Calculated properties

| compound | space group | system | functional | remark | result |
|---|---|---|---|---|---|
| Au5Fe3 | P2/m, #10 | - | DFT (PBEsol) | not the ground state | mean distance from the Au site to its 12 nearest neighbours 2.827 Å |
| ZrIr2Si2 | I4/mmm | - | DFT (PBEsol) | - | density 11.51 g/cm³; mean distance to the nearest neighbour 2.467 Å; lattice constant a 3.949 Å; lattice constant c 9.838 Å; mean distance from the Ir site to its 4 nearest neighbours 2.373 Å |
| CuRuMg2 | P4/mmm, #123 | +3% (110) biaxial strain, out-of-plane dimension fixed | DFT (r2SCAN) | - | computed band gap 0.00 eV |
| quartz-type GeO2 | - | +0.75% strain applied along the [1-100] axis | DFT (PBEsol) | doubtful | hole mass (harmonic mean over directions) 5.725 m_e |
| C2H3AuClN | P21/m | at 0.5 GPa | optB86b-vdW | doubtful | mean electron effective mass 1.06 electron masses |
| AlSc4YN6 | P3m1, #156 | - | rMS-RPBEl | - | hole mass (harmonic mean over directions) 0.405 m_e |
| Nb5C4N | R-3m, #166 | - | DFT (PBEsol) | - | elastic constant C33 533.6 GPa; elastic constant C44 233.0 GPa; Poisson's ratio (Hill average) 0.236; longitudinal speed of sound in a polycrystal 8.606 km/s; transverse speed of sound in a polycrystal 5.059 km/s; elastic Debye temperature 752.4 K |
| GaRu4Y4 | C2/m, #12 | - | DFT (PBEsol) | - | elastic Debye temperature 266.9 K |
| Ti3Hf3S2Se10 | Cm, #8 | - | r2SCAN+D3(BJ) | - | density 6.114 g/cm³; mean distance to the nearest neighbour 2.526 Å; lattice constant a 13.69 Å; lattice constant b 10.89 Å; lattice constant c 6.284 Å; β of the conventional cell 117.2 ° |
| Co6UGe6 | P6/mmm, #191 | - | HSE12 | doubtful: the cells may be in different spin or electronic states, so their differences needn't come from the stated change | density of states within about 0.4 eV of the Fermi level 0.260 states/eV per atom; spin polarisation near the Fermi level 0.82 %; largest spin moment on one atom 1.906 μB |
| C4N5Te3 | P-1 | - | rVV10 | - | volume 16.4 Å³ per atom |
| Cr11Si5 | Pm-3m, #221 | - | DFT (r2SCAN) | doubtful | density of states within about 0.4 eV of the Fermi level 0.570 states/eV per atom; spin polarisation near the Fermi level -94.00 %; shear modulus (Hill average) 67.78 GPa; Young's modulus (Hill average) 175.4 GPa; elastic constant C11 213.6 GPa; elastic constant C12 105.7 GPa |
| SrAgSn | P-6m2 | - | RPA@r2SCAN | - | formation energy -0.53 eV per atom |
| HfScIr2 | Pm-3m | - | r2SCAN+rVV10 | - | formation energy -1.04 eV per atom |
| PdPt3Hf4 | Pm, #6 | - | DFT (r2SCAN) | - | volume 18.6 Å³ per atom |
| Hf2Mn3Ir | R-3m | spins up-up-down | DFT (r2SCAN) | doubtful: it includes the strain energy of another functional's geometry | energy relative to the parallel start -136.4 meV per Mn atom |